Computed values

Within HSE, three-coordinate O with neighboring Sn and La in the polar phase of HfO2 (Δμ(O) = −2 eV) is found to have a first-electron thermal trap depth below the CBM of 0.963 eV, an optical trap depth E_opt for the first electron of 2.25 eV and a binding energy E_b of 0.000934 eV.
Y2O3 at Δμ(O) = −2 eV with an atom missing from a fourfold-coordinated site adjacent to aluminum was studied in VASP (PBEsol, Makov-Payne), where its first-electron thermal trap depth below the CBM equals 1.41 eV, its first-electron relaxation energy equals 0.883 eV, its optical trap depth E_opt for the first electron equals 2.29 eV and its effective correlation energy U equals 0.476 eV.
Within VASP (HSE06 single points, Freysoldt), threefold-coordinated oxygen vacancy adjacent to Sc in ZrO2 at Δμ(O) = −3.5 eV is found to have a first-electron thermal trap depth below the CBM of 1.35 eV, an optical trap depth E_opt for the first electron of 2.37 eV, an effective correlation energy U of 0.598 eV and a binding energy E_b of 0.784 eV.